DFT results

monoclinic Zr$_4$CO (P2/m) was studied in rev-vdW-DF2, where its density of states within about 0.4 eV of the Fermi level equals 0.815 states/eV per atom.

Within HSE06+D3(BJ), a neutral selenium vacancy (site 2 of 4) in orthorhombic TaNb$_2$WSe$_8$ (Imm2) (24 atoms/cell) (remark: doubtful: the cell's symmetry or starting geometry may have kept it from a lower structure) is found to have a density of states within about 0.4 eV of the Fermi level of 0.305 states/eV per atom.

Within HSE06, a neutral O interstitial in Co2HfCSi (Cmcm) (30-atom cell) is found to have a density of states within about 0.4 eV of the Fermi level of 0.470 states/eV per atom.

Niobium at the tantalum position in orthorhombic TaPt$_2$Ni (Pmmn) (1 of 8 replaced) was studied in BEEF-vdW, where its density of states within about 0.4 eV of the Fermi level equals 0.551 states/eV per atom.

Within PBEsol, tetragonal Sr$_2$Pd$_4$Zn$_3$Al (P-4m2) is found to have a density of states within about 0.4 eV of the Fermi level of 0.398 states/eV per atom.

Within PBEsol, a neutral palladium vacancy in tetragonal ScTiPd$_2$ (P4/mmm) (32 atoms/cell) is found to have a density of states within about 0.4 eV of the Fermi level of 1.163 states/eV per atom.

Neutral antisite titanium on the lanthanum sublattice in rhombohedral LaTi$_2$FeO$_6$ (R3) (40 atoms/cell) was studied in PBEsol, where its density of states within about 0.4 eV of the Fermi level equals 0.412 states/eV per atom, its spin polarisation near the Fermi level equals -61.70 %, its net spin moment of the cell equals 12.94 μB and its largest spin moment on one atom equals 3.428 μB.

Within OFR2, a neutral molybdenum vacancy (site 2 of 3) in monoclinic TaW$_2$Mo$_3$C$_3$ (Cm) (27 atoms/cell) is found to have a density of states within about 0.4 eV of the Fermi level of 0.432 states/eV per atom.

Phosphorus at the nitrogen position (next to 4 Hf, 1 Mo and 1 Ti) in orthorhombic Hf$_2$TiMoN$_2$ (Amm2) (1 of 8 replaced) was studied in r²SCAN+SOC, where its density of states within about 0.4 eV of the Fermi level equals 0.539 states/eV per atom.

In substituting for Au (next to 6 Au and 6 Pd) in Pd2Au7 (P-31m) (1 in 21) was studied in LDA (remark: doubtful), where its density of states within about 0.4 eV of the Fermi level equals 0.342 states/eV per atom.

Within r²SCAN+SOC, orthorhombic WMoRh$_2$ (Pmm2) is found to have a density of states within about 0.4 eV of the Fermi level of 0.754 states/eV per atom.

Within HSE06, CaAgCu4 (I-4m2) is found to have a density of states within about 0.4 eV of the Fermi level of 0.325 states/eV per atom, a shear modulus (Hill average) of 25.87 GPa, a Young's modulus (Hill average) of 70.08 GPa, an elastic constant C11 of 112.6 GPa, an elastic constant C12 of 62.85 GPa and an elastic constant C13 of 64.86 GPa.

Within BEEF-vdW, cubic ScWF$_6$ (Fm-3m) (remark: doubtful: a missing or small moment may come from starting with too little spin, or none) is found to have a density of states within about 0.4 eV of the Fermi level of 0.953 states/eV per atom.

Within PBEsol, monoclinic NbCrB$_2$ (Pm) is found to have a density of states within about 0.4 eV of the Fermi level of 0.534 states/eV per atom.

Within PBEsol, tin at the aluminum position in cubic Cu$_3$AlTe$_4$ (P-43m) (1 of 4 replaced) is found to have a density of states within about 0.4 eV of the Fermi level of 0.430 states/eV per atom.

Silicon at the carbon position (next to 3 Ta and 3 Zr) in monoclinic Zr$_2$Ta$_2$WC$_5$ (C2/m) (1 of 15 replaced) was studied in optB88-vdW, where its density of states within about 0.4 eV of the Fermi level equals 0.284 states/eV per atom.

Within optB88-vdW, tetragonal SrZnSb$_2$ (P4/nmm) (remark: doubtful) is found to have a density of states within about 0.4 eV of the Fermi level of 0.171 states/eV per atom.

Neutral hydrogen in an interstitial position in trigonal LaRh$_2$P$_2$ (P3$_2$21) (30 atoms/cell) was studied in OFR2, where its density of states within about 0.4 eV of the Fermi level equals 0.506 states/eV per atom.

Within rev-vdW-DF2, Cd substituting for Pd in δ-Pd2Al3 (P-3m1) (1 in 18) is found to have a density of states within about 0.4 eV of the Fermi level of 0.230 states/eV per atom.

hexagonal V$_4$GaSiN$_2$ (P-6m2) was studied in r2SCAN, where its density of states within about 0.4 eV of the Fermi level equals 0.728 states/eV per atom.

Within SOGGA, cubic Sr$_2$MgZn (Fm-3m) is found to have a density of states within about 0.4 eV of the Fermi level of 0.814 states/eV per atom.

Within r2SCAN, arsenic at the germanium position in hexagonal Mg$_3$PdAl$_3$Ge$_2$ (P-62m) (25% As-doped) is found to have a density of states within about 0.4 eV of the Fermi level of 0.160 states/eV per atom.

A neutral hafnium interstitial in tetragonal Ca$_2$HfPt$_4$Ga$_3$ (P-4m2) (30 atoms/cell) was studied in PBEsol, where its density of states within about 0.4 eV of the Fermi level equals 0.493 states/eV per atom.

A neutral Sc vacancy (next to 7 Ag, 1 Cu and 6 Sc) in Sc6Ag5Cu (Immm) (24-atom cell) was studied in PBEsol, where its density of states within about 0.4 eV of the Fermi level equals 0.911 states/eV per atom.

tetragonal Fe$_4$CoPd$_2$Ni (I4/mmm) was studied in LDA, where its density of states within about 0.4 eV of the Fermi level equals 1.088 states/eV per atom, its spin polarisation near the Fermi level equals -25.24 % and its largest spin moment on one atom equals 2.616 μB.

NiAl2 (Fm-3m) was studied in PBEsol, where its density of states within about 0.4 eV of the Fermi level equals 0.449 states/eV per atom.

Within r2SCAN, orthorhombic In$_5$AlAs$_3$Sb$_3$ (Amm2) is found to have a density of states within about 0.4 eV of the Fermi level of 0.319 states/eV per atom.

Within HISS, neutral copper in an interstitial position in tetragonal Cd$_2$SnGeAs$_4$ (I-42m) (32 atoms/cell) is found to have a density of states within about 0.4 eV of the Fermi level of 0.109 states/eV per atom.

Within r2SCAN, a neutral Ag-on-Ni antisite (site 3 of 3) in La2Ni4AgP3 (P-4m2) (30-atom cell) is found to have a density of states within about 0.4 eV of the Fermi level of 0.504 states/eV per atom.

trigonal InSnSb (P3m1) was studied in LAK, where its density of states within about 0.4 eV of the Fermi level equals 0.374 states/eV per atom.

Within HSE06, a neutral F vacancy (next to 1 Ag, 1 F and 2 Ni) in Ni2AgZnF8 (Cmmm) (24-atom cell) (remark: not the ground state) is found to have a density of states within about 0.4 eV of the Fermi level of 0.129 states/eV per atom, a spin polarisation near the Fermi level of 55.17 %, a net spin moment of the cell of 7 μB and a largest spin moment on one atom of 1.783 μB.

A neutral H interstitial in CoPd9Cu2 (P4/mmm) (48-atom cell) was studied in r2SCAN (remark: not the ground state), where its density of states within about 0.4 eV of the Fermi level equals 0.885 states/eV per atom, its spin polarisation near the Fermi level equals -20.94 % and its largest spin moment on one atom equals 2.349 μB.